Simulation summary

* m-zirconium(IV) oxide, missing O atom next to a Ti dopant on a Zr site, charge 0, spin 1, on the O site with 3 Zr at a mean 2.09 Å, about C1 symmetry, nucleus: Zr with 6 O at 2.04 to 2.16 Å, 4.14 Å from the atom with the most spin: r2SCAN on HSE06 geometries (remark: not checked against measurements) quadrupole coupling eQVzz/h of ⁹¹Zr -66.0 MHz
* In-Ga-O in the amorphous phase (In:Ga at. ratio 2:1), O atom (bonded to 2 In and 2 Ga; to 1 In and 2 Ga without the defect; 2.58 Å from the defect) at an O vacancy with one H 2.6 Å away (charge -1; as H on metal; the missing O was bonded to 3 In and 1 Ga; the metals nearest to the vacant site are In at 1.7 Å, Ga at 2.2 Å, In at 2.2 Å, Ga at 2.5 Å and Ga at 3.5 Å): r2SCAN meta-GGA (remark: such values missed their lab check; a learned potential made the glass; metals trap two of the electrons, and in HSE06 such forms are almost never as stable as charge +1; the sign means little, as η is near 1) quadrupole coupling C_Q of ¹⁷O 2.34 MHz, field-gradient asymmetry η 0.97
* Hf on Ta's site in amorphous Ta75Si25, mean over sites: r2SCAN meta-GGA (remark: a learned potential made the glass) Bader charge of Hf 1.01 e, Bader volume of Hf 14.4 Å³, magnetic moment of Hf 0 μB, distance from Hf to its nearest atom 2.57 Å
* pristine (001) facet of m-HfO2, C atom (in C6H15O3Si; bonded to 2 H, O and C; C-O 1.45 Å, C-C 1.51 Å; one of 2 alike) of reacted Si(OEt)4 (split into C6H15O3Si (on Hf and O) and C2H5O (on Hf)), surface concentration Γ = 0.95 nm⁻²: PBEsol ΔSCF on r2SCAN+rVV10 geometries (remark: its lab check passed, but had no case like this; the surface is metastable, as it has a lower form; other products may be lower) core-level C 1s binding energy (from the vacuum level of the adsorbate-free surface, calibrated to one measured line) 292.61 eV